Simulation summary

Calculations on TiO2 (anatase, 16 f.u.) with Al on 1 of the Ti sites and Cl on 1 of the O sites (most stable configuration found, fully relaxed cell, P1 symmetry, ideal anatase axes with a ≤ b) with r²SCAN+rVV10 (remark: this method missed its lab check; the cell is polar, so this may be a frozen ferroelectric's response) yield a ratio of the soft-mode dielectric strength to the ionic permittivity along a of 0.27. Calculations on NaCl-type MgO with 1 Be substituted for Mg per 16 formula units (-1% biaxial strain in the (001) film plane, Cm symmetry, axes of the pseudocubic cell with a ≤ b) with LDA (remark: the same calculation in r2SCAN+rVV10 missed its lab check; r2SCAN+rVV10 missed a lab check of how strain shifts anatase's soft mode) yield a ratio of the soft-mode dielectric strength to the ionic permittivity along a of 0.15, a proportion of the ionic dielectric response along b arising from the soft phonon of 0.15 and a soft-mode share of the c-axis lattice permittivity of 0.35.